Relaxed structures from a DFT study of interstitial H in a stack of amorphous Al2O3 between Ru(0001) electrodes

They can include metastable forms and reference structures, such as a clean host or a free molecule. Learned potentials proposed many of the starting structures, and made any amorphous part.

A periodic cell (Al56HO84Ru75), relaxed in HSE06:
216
Lattice="9.7515 0 0 0.3751 9.7442 0 0.039 -0.5959 27.3026" pbc="T T T"
Ru 6.694 3.614 0.01
Ru 4.764 5.51 0.041
Ru 7.501 6.252 0.041
Ru 8.218 8.867 0.036
Ru 3.332 0.4 0.088
Ru 5.962 1.008 0.12
Ru 8.553 1.683 0.077
Ru 1.454 2.332 0.111
Ru 3.993 2.925 0.081
Ru 9.338 4.233 0.069
Ru 2.147 4.992 0.105
Ru 0.331 6.796 0.088
Ru 2.954 7.536 0.058
Ru 5.502 8.218 0.089
Ru 7.448 0.583 2.108
Ru 0.3 1.226 2.093
Ru 5.552 2.567 2.118
Ru 8.174 3.187 2.082
Ru 3.682 4.475 2.129
Ru 6.32 5.144 2.062
Ru 8.936 5.78 2.121
Ru 1.811 6.456 2.101
Ru 4.424 7.067 2.094
Ru 7.066 7.737 2.076
Ru 9.69 8.377 2.094
Ru 2.549 9.046 2.084
Ru 5.183 9.679 2.098
Ru 2.938 1.899 2.158
Ru 1.026 3.83 2.164
Ru 3.289 0.367 4.219
Ru 5.947 1.041 4.224
Ru 8.573 1.672 4.223
Ru 4.07 2.968 4.227
Ru 6.682 3.626 4.223
Ru 9.293 4.27 4.242
Ru 2.175 4.919 4.23
Ru 4.832 5.578 4.216
Ru 7.43 6.22 4.24
Ru 0.29 6.866 4.22
Ru 2.945 7.537 4.204
Ru 5.558 8.159 4.209
Ru 8.195 8.821 4.218
Ru 1.055 9.474 4.241
Ru 1.438 2.308 4.256
Ru 4.797 -0.067 6.298
Ru 5.569 2.521 6.327
Ru 3.685 4.493 6.335
Ru 1.79 6.439 6.309
Ru 4.439 7.058 6.344
Ru 7.046 7.731 6.339
Ru 7.428 0.607 6.351
Ru 0.287 1.239 6.382
Ru 2.922 1.872 6.383
Ru 8.184 3.177 6.389
Ru 1.046 3.822 6.364
Ru 6.311 5.12 6.352
Ru 8.942 5.776 6.364
Ru 9.686 8.366 6.352
Ru 2.55 9.041 6.363
Ru 4.041 3.004 8.338
Ru 2.916 7.453 8.347
Ru 3.345 0.339 8.378
Ru 5.858 0.968 8.362
Ru 8.562 1.591 8.429
Ru 1.445 2.299 8.428
Ru 6.617 3.56 8.404
Ru 9.351 4.317 8.426
Ru 2.23 4.928 8.367
Ru 4.791 5.59 8.365
Ru 7.474 6.224 8.429
Ru 0.288 6.875 8.383
Ru 5.509 8.183 8.38
Ru 8.239 8.782 8.351
Ru 1.054 9.45 8.371
O 4.777 -0.075 9.861
O 8.644 1.185 10.497
O 6.408 3.423 10.507
Al 7.377 4.852 10.544
Al 2.641 4.124 10.68
Al 7.847 7.384 10.849
O 1.517 2.59 11.023
O 9.072 4.302 11.018
Al 9.486 2.568 11.133
O 7.205 8.911 11.397
Al 5.142 -0.021 11.637
O 6.757 6.147 11.61
O 4.02 3.681 11.791
Al 7.794 0.59 11.983
O 1.957 5.118 12.017
Al 5.675 3.033 12.097
O 9.199 6.909 12.124
Al 0.231 5.313 12.205
O 3.733 0.939 12.278
O 6.209 1.358 12.267
Al 2.306 1.867 12.429
O 4.7 8.489 12.723
O 8.953 2.091 12.796
H 4.635 7.507 12.79
O 6.841 4.04 13.088
O 1.48 0.486 13.21
Al 3.327 4.515 13.324
Al 6.279 5.777 13.289
O 8.908 9.346 13.336
O 4.503 6.022 13.416
Al 3.145 -0.198 13.641
Al 8.852 7.64 13.743
O 2.36 2.961 13.77
O 9.51 4.601 13.786
Al 9.656 0.768 14.057
Al 8.187 3.334 14.184
O 7.256 6.98 14.28
O 4.682 3.567 14.421
O 2.461 5.311 14.736
O 0.386 7.09 14.865
O 3.211 8.248 14.947
O 3.689 0.801 15.127
O 8.55 1.754 15.148
Al 0.73 5.306 15.116
Al 3.362 2.58 15.232
Al 3.715 6.488 15.17
O 0.528 -0.055 15.572
O 7.351 4.091 15.635
O 5.335 6.005 15.821
Al 5.561 4.19 15.942
Al 6.734 7.339 16.009
Al 1.323 8.004 16.1
Al 3.898 9.281 16.34
O 1.92 2.394 16.443
O 7.976 8.71 16.393
Al 7.772 0.764 16.49
O 9.812 4.828 16.584
O 4.101 3.443 16.748
O 2.654 6.847 16.763
O 5.333 8.4 16.85
Al 0.913 1.058 16.87
O 6.259 1.468 16.862
Al 8.185 4.653 17.166
O 7.575 6.41 17.369
O 2.162 -0.145 17.56
O 0.51 8.046 17.717
O 9.121 1.248 17.778
Al 2.734 3.086 17.872
O 6.256 4.055 17.86
Al 8.569 7.722 18.137
Al 5.617 2.351 18.159
Al 3.042 6.293 18.359
Al 5.677 7.946 18.529
O 4.788 6.403 18.615
O 3.927 1.962 18.727
O 8.717 4.011 18.844
O 2.6 4.671 18.829
O 1.296 2.593 19.043
O 7.259 8.629 19.006
Al 1.579 8.772 18.98
Al 9.27 2.317 19.242
Al 5.688 5.044 19.205
O 6.614 1.714 19.62
O 2.607 7.466 19.589
O 9.078 6.843 19.8
O 4.956 8.927 19.775
Al 1.716 3.919 20.172
O 6.799 5.899 20.236
O 10.105 9.185 20.163
Al 6.167 0.05 20.278
Al 3.452 1.49 20.336
O 5.058 3.894 20.308
Al 8.557 5.174 20.254
O 2.291 0.174 20.529
Al 6.286 2.908 20.947
Al 3.625 8.258 20.861
O 9.454 1.849 21.06
Al 8.943 8.11 21.089
O 2.726 2.909 21.205
O 7.82 3.821 21.194
O 0.573 4.792 21.191
O 4.851 1.029 21.341
O 7.314 -0.39 21.572
Al 0.751 0.396 21.574
Al 6.343 6.256 21.907
O 4.929 7.342 21.888
O 7.991 6.83 22.349
Al 8.447 2.634 22.384
O 2.631 8.07 22.36
O 6.521 2.419 22.629
O 9.924 8.832 22.603
Al 2.67 2.748 22.939
Al 0.623 4.827 22.984
Al 5.037 0.958 23.103
O 1.678 1.295 23.063
O 5.992 5.103 23.203
Al 7.975 -0.137 23.35
Al 4.153 7.764 23.479
O 4.238 2.462 23.63
O 9.129 3.792 23.588
O 2.16 4.261 23.638
O 8.677 1.426 23.733
Al 1.485 7.79 23.691
O 3.8 -0.2 23.784
O 0.428 6.372 23.768
Al 5.687 3.475 23.922
O 6.311 0.215 23.962
Al 8.493 6.741 24.064
O 2.985 6.781 24.431
Al 2.292 0.419 24.508
O 5.62 7.457 24.524
O 8.304 8.349 24.711
Al 5.968 5.8 24.949
Al 8.571 2.726 25.028
O 1.53 8.957 25.014
Al 2.903 5.141 25.095
O 6.828 3.078 25.197
O 4.652 4.629 25.174
O 7.688 5.753 25.227
Al 6.588 8.795 25.253
O 2.823 1.337 25.9
Ru 1.111 8.861 27.292
